First-principles data

crystal  symmetry  system  functional  surface energy [J/m²]
tetragonal Li₂Ag₆Al  P4₂/mnm  (201) facet  r²SCAN  0.97
orthorhombic NbNiB₂  Pnma  (001) facet, NM calculation  r²SCAN  2.87
tetragonal ordered Ta₀.₁₂₅Nb₀.₈₇₅  I4/mmm  (001) facet  r²SCAN  2.42
A-site-ordered perovskite LaCu₃Ru₄O₁₂  -  (100) facet  r²SCAN  1.44